With PET-MAD, by classical dynamics, we obtain for Ge2 S8 Sc8 Th1 (P2/m, No. 10) (element: Sc, temperature: 1200, vacancies: 0) (remark: an upper limit) a log10 of the Sc tracer diffusivity (or its upper bound) at 1200 K in the defect-free crystal from universal MLIP molecular dynamics of -8.38 cm²/s.